Computed values

(11$\bar{2}$0)-oriented trigonal HgSnSe surface (space group P3m1), 4.1 Å film by r²SCAN => IP 5.0 eV
4Ha-NbSe$_{2}$, point defect P$_{\mathrm{Se}}$ (site 1 of 4), 1 in 24 by r2SCAN+D3(BJ) => unit cell dimension a 3.461 Å, cell length c 25.06 Å, mean distance between the dopant and its 3 nearest neighbours 2.439 Å, ΔV$_{atom}$/V$_{atom}$ -0.467 %